Simulation summary

| Compound | Theory | Remark | Activation barrier from the adsorbed reactant [eV] | Energy of the transition state relative to the gas-phase reactant [eV] |
|---|---|---|---|---|
| HCHO* dissociation to HCO* + H* at the (211) surface of iridium | RPBE//rev-vdW-DF2 | - | 0.20 | -1.00 |
| H-elimination step cyclo[CH2CH2CH2CH2CH2CH2]* → cyclo[CH2CH2CH2CH2CH2CH]* + H* on an Ru(0001) slab | optB88-vdW//rev-vdW-DF2 | the same calculation in rev-vdW-DF2 missed its lab check | 0.79 | 0.00 |